HfSn3O8 (Immm), neutral tin vacancy (V_Sn) (site 1 of 2), supercell size: 24 atoms
functional: DD-r²SCANH
remark: doubtful
calculated largest energy gap near the Fermi level: 1.177 eV

CsRbTe (P4/nmm), selenium substituting for tellurium (Se_Te), 1 out of 8
functional: CAM-B3LYP
calculated largest energy gap near the Fermi level: 5.025 eV
calculated HOMO-LUMO gap: 5.025 eV

SrH2O2 (Pnma), barium substituting for strontium (Ba_Sr), 1 out of 8
functional: r²SCAN+D3(BJ)
calculated largest energy gap near the Fermi level: 4.604 eV
calculated HOMO-LUMO gap: 4.604 eV

MgCd2HgSe4 (I-42m)
functional: LMBJ
calculated largest energy gap near the Fermi level: 1.849 eV
calculated HOMO-LUMO gap: 1.849 eV

HgGaAlS3Se (P1)
functional: HSE06 hybrid DFT
calculated largest energy gap near the Fermi level: 2.583 eV
calculated HOMO-LUMO gap: 2.583 eV

Ag3MnP2O8 (P-1), neutral silver vacancy (V_Ag) (5-fold site), supercell size: 42 atoms
functional: HSE06 hybrid DFT
calculated largest energy gap near the Fermi level: 2.120 eV
calculated HOMO-LUMO gap: 2.120 eV
net μ_spin per cell: 11 μB
maximum spin magnetic moment on a single atom: 3.502 μB

Ba2YO3F (P4/nmm), strontium substituting for barium (Sr_Ba) (5-fold site), 1 out of 8
functional: HSE06 hybrid DFT
calculated largest energy gap near the Fermi level: 4.932 eV
calculated HOMO-LUMO gap: 4.932 eV

Sb2AsS2 (C2/m), zinc substituting for antimony (Zn_Sb) (3-fold site), 1 out of 12
functional: r²SCAN+rVV10
calculated largest energy gap near the Fermi level: 0.644 eV
calculated HOMO-LUMO gap: 0.000 eV